reaction Ru(Me-amd)2(CO)2* + O* → Ru(Me-amd)2(CO)* + CO2* on Ru(10-15) precovered with 5.9 O per nm², 1.69 nm² cell, Me-amd: N,N'-dimethylacetamidinate; harmonic transition-state theory on RPBE//rev-vdW-DF2 (remark: the layer rearranges into a higher form than its reference, and a lower one may exist; the search may have missed a lower arrangement of the layer; the barrier may be too low, as DFT didn't follow the whole path; DFT didn't follow the whole path; may be too fast, as any rise to the separated fragments isn't counted); log10 of the forward rate constant in s⁻¹ (200 °C, per site at unit coverages): -5.4; log10 of the forward rate constant in s⁻¹ (300 °C, per site at unit coverages): -2.3; log10 of the forward rate constant in s⁻¹ (400 °C, per site at unit coverages): -0.1
the reaction CHCHCO* → CHCHC* + O* on Ir(100); harmonic transition-state theory on rev-vdW-DF2 (remark: this method missed its lab check on barriers); log10 of the forward rate constant in s⁻¹ (200 °C): 3.0; log10 of the forward rate constant in s⁻¹ (300 °C): 4.6; log10 of the forward rate constant in s⁻¹ (400 °C): 5.7; log10 of the backward rate constant in s⁻¹ (300 °C, per site at unit coverages): 6.2
reaction Rh(EtCp)(cod)* → Rh(cyclo[CH2CH2CHCHCH2CHCHCH])(EtCp)* + H* on Rh(211) precovered with 7.9 NH per nm², 1.78 nm² cell, cod: 1,5-cyclooctadiene; harmonic transition-state theory on r²SCAN+rVV10//rev-vdW-DF2 (remark: the same calculation in rev-vdW-DF2 missed its lab check on clean surfaces' barriers; the slab's lower magnetic state isn't used; may be too fast, as any rise to the separated fragments isn't counted); log10 of the forward rate constant in s⁻¹ (200 °C): 4.1; log10 of the forward rate constant in s⁻¹ (300 °C): 5.6; log10 of the forward rate constant in s⁻¹ (400 °C): 6.6
reaction Mo(CH2CHCH2)Cp(CO)2* + O* → Mo(CH2CHCH2)(CO)2* + cyclo[CH(O)CHCHCHCH]* on Mo(321); harmonic transition-state theory on RPBE//rev-vdW-DF2 (remark: an adsorbate's ring lies on the surface, and has nearly left its metal; the barrier may be far too high, as the path may not begin at the reactant's lowest pose; only an estimate, as no saddle converged); log10 of the forward rate constant in s⁻¹ (200 °C, per site at unit coverages): -14.1; log10 of the forward rate constant in s⁻¹ (300 °C, per site at unit coverages): -9.4; log10 of the forward rate constant in s⁻¹ (400 °C, per site at unit coverages): -6.1
the reaction Cu(dmap)2* → Cu(CH3N(CH3)CH2C(CH3)O)(dmap)* + H* on Al-terminated θ-CuAl2(001) precovered with 2.7 CH3CH(CH2)CH3 per nm², 1.83 nm² cell, dmap: 1-dimethylamino-2-propoxide; harmonic transition-state theory on r²SCAN+rVV10//rev-vdW-DF2 (remark: the same calculation in rev-vdW-DF2 missed its lab check on clean surfaces' barriers; the surface itself rearranges; the layer rearranges into a higher form than its reference, and a lower one may exist; the search may have missed a lower arrangement of the layer; may be too fast, as any rise to the separated fragments isn't counted); log10 of the forward rate constant in s⁻¹ (200 °C): -2.7; log10 of the forward rate constant in s⁻¹ (300 °C): 0.1; log10 of the forward rate constant in s⁻¹ (400 °C): 2.1
the reaction SiBr2N(CH3)2* → N(CH3)2* + SiBr2* on Mo/Si-terminated tetragonal MoSi2(110); harmonic transition-state theory on optB88-vdW//rev-vdW-DF2 (remark: the same calculation in rev-vdW-DF2 missed its lab check on barriers); log10 of the forward rate constant in s⁻¹ (200 °C): 3.0; log10 of the forward rate constant in s⁻¹ (300 °C): 4.8; log10 of the forward rate constant in s⁻¹ (400 °C): 6.0; log10 of the backward rate constant in s⁻¹ (300 °C, per site at unit coverages): 2.8